DFT results

vdW-DF2 gives tBuCOOH adsorbed on bare Cu(111) (molecular adsorption, coverage 1.14 nm⁻²) a minimum O-Cu distance between adsorbate O and surface Cu of 2.37 angstrom.